- FeCoNi₂ (Pmm2, No. 25), -1.2% biaxial strain in the (100) plane: MACE-MPA-0 (machine-learned potential) atomic volume 11.1 Å³ per atom
- TaWTe₄ (P-6m2, No. 187): LDA atomic volume 24.4 Å³ per atom
- SrCaNi₅Zn₅ (Cmm2, No. 35), +1.5% uniaxial strain along [100]: PBE atomic volume 16.1 Å³ per atom
- PbSi5N8 (R-3m): GFN1-xTB (tight binding) atomic volume 9.8 Å³ per atom
- Na₃Cl₂Br (I4/mmm, No. 139), +1% biaxial strain in the (110) plane: PW91 atomic volume 25.2 Å³ per atom
- TiNbCu4 (Amm2): PET-OMat-S (machine-learned potential) atomic volume 13.8 Å³ per atom
- TaSTe (R3m): PBE+D3(BJ) atomic volume 21.9 Å³ per atom
- GeSi2O6 (C222), +1.2% biaxial strain in the (100) plane: PBEsol atomic volume 14.8 Å³ per atom
- MgZn₅O₆ (P3m1, No. 156), +1.6% biaxial strain in the (10-10) plane: PBE atomic volume 12.6 Å³ per atom
- GaAl2N3 (Immm), +0.8% uniaxial strain along [100]: LDA atomic volume 8.5 Å³ per atom
- LaLuZr₂O₇ (Imma, No. 74): PBEsol atomic volume 13.3 Å³ per atom
- Ta₅Al₂C₃ (R-3m, No. 166), at 16 GPa: SevenNet-l3i5 (machine-learned potential) atomic volume 12.9 Å³ per atom